Computed values

wurtzite AlN with Sc on 41.7% of the cation sites ((0001) film at +3% biaxial strain, one quasi-random Al28Sc20N48 cell, uniform polarization reversal through the layered hexagonal structure) was studied in r²SCAN (remark: the same calculation in r2SCAN+rVV10 missed its lab check; real films switch at far lower fields), where its E_c,int from the path's maximum slope, forward direction equals 6.4 MV/cm and its intrinsic E_c from the steepest slope of the path (backward) equals 6.6 MV/cm.
gaseous GeBr2 (name: dibromogermylene) was studied in ωB97X-D3(BJ), where its Hirshfeld partial charge on germanium equals 0.33 e and its net charge on each Br atom from Hirshfeld population analysis equals -0.17 e.
Within GGA-PBEsol, La/Nb co-substituted Pca2₁ ZrO2 (La on 6.25% of cation sites, Nb on 6.25% of cation sites) (stress-free, one quasi-random Zr28La2Nb2O64 cell) (remark: not checked against measurements) is found to have an average ion-clamped dielectric constant ε_∞ of 5.60.
La in place of Zr paired with a vacancy of O at the 180° domain wall on (010) in polar orthorhombic (Pca21) ZrO2 (with the tetragonal pattern reversed and the polar layers in register, which is locally Pbca, charge +1, defect at (0, 0, 0) and (0.25, -0.25, 0.25) of the non-polar parent's cell, 3-fold O site, one defect per 54 Å² of wall, wall moving with oxygen crossing the cation plane) was studied in r2SCAN on r2SCAN+rVV10 geometries (remark: not checked against measurements), where its domain-wall motion barrier without the defect, for the same wall area equals 0.688 eV.
Ir_6 on clean GaN(10-10) (lowest heaped or upright form) was studied in r2SCAN+rVV10, where its closest Ir···Ir contact within the cluster equals 2.34 Å, its minimum distance to surface N atoms equals 2.04 Å, its net Bader charge of the cluster equals -0.06 e, its sum of the Hirshfeld spin moments of the cluster atoms equals 2.0 μ_B and its cluster–support adhesion energy, E_adh (gas-phase cluster fixed in the adsorbed geometry as reference, positive for binding) equals 10.72 eV.
Within LDA on r2SCAN+rVV10 geometries, a free-standing Hf0.5Zr0.5O2 slab (parent phase: tetragonal P42/nmc, orientation: (101), cation layers: 5) (indexed on a 3.6 × 3.6 × 5.2 Å cell, Hf and Zr in alternate planes, at +1.5% biaxial strain, bare) (remark: not checked against measurements; it may have no barrier to the lower form; only metastable) is found to have an E_surf (mean of both faces, relative to the equally strained crystal) of 1.5 J/m2, an energy with respect to strain-free monoclinic bulk (P21/c) of 543.0 meV per cation and a vacuum level of the positively polarized surface relative to the negatively polarized surface of -0.08 eV.
SiGe (F-43m) with Al on 6.25% of the Si sites (1.5×10²¹ cm⁻³) (ordered alloy, periodic array of neutral dopants, at the undoped r2SCAN lattice, no spin-orbit coupling) was studied in TASK on r2SCAN geometries (remark: not checked against measurements), where its VBM shift upon doping, with host-core alignment equals 0.176 eV, its VBM spectral weight equals 96 %, its Al character of the VBM equals 2.9 %, its dopant-induced CB edge shift (host-core reference) equals 0.104 eV, its band-unfolding weight of the CBM state equals 98 % and its CBM weight on Al equals 1.6 %.
The etch step (*Ge)(*GeH)GeF2 + HCl(g) → (*Ge)GeClF2 + *GeH2 (HCl breaking the Ge-Ge chain bond; once the site has reacted with 1 HF) on slab of Ge(110) whose top-layer atoms are each capped with one H (1.36 nm² cell) was studied in transition-state theory on rev-vdW-DF2//r2SCAN+rVV10 (remark: r2SCAN+rVV10 missed its lab check on barriers), where its log₁₀[r(1 Torr, 25 °C)/s⁻¹] for reaction from the gas phase (r per free site) equals -15.9, its log₁₀[r(1 Torr, 250 °C)/s⁻¹] for reaction from the gas phase (r per free site) equals -7.9, its log₁₀[r(1 Torr, 600 °C)/s⁻¹] for reaction from the gas phase (r per free site) equals -3.5, its common logarithm of the rate coefficient in s⁻¹ for crossing the barrier from the adsorbed state at 25 °C equals -10.3, its common logarithm of the rate coefficient in s⁻¹ for crossing the barrier from the adsorbed state at 250 °C equals -0.7 and its common logarithm of the rate coefficient in s⁻¹ for crossing the barrier from the adsorbed state at 600 °C equals 4.5.